{"formula": "AlAuSe₂", "sg": "P4₂/m", "xc": "DFT (LDA)", "cell volume per atom [A^3/atom]": 25.7}
{"formula": "Ta₂AlLuO₈", "sg": "Cmmm", "case": "in the ScAlTa₂O₈ lattice", "xc": "PBEsol0", "computed bandgap [eV]": 4.81}